| Compound | Symmetry | Functional | n<sub>o</sub>(589 nm) | Index of refraction along c at a wavelength of 589 nm |
|---|---|---|---|---|
| trigonal Ba<sub>3</sub>SnTa<sub>2</sub>O<sub>9</sub> | P-3m1 | r2SCAN shifted to the HSE06 gap | 2.32 | 2.24 |
| rhombohedral Pb<sub>4</sub>Ti<sub>3</sub>TeO<sub>13</sub> | R3m | r2SCAN shifted to the HSE06 gap | 2.62 | 2.50 |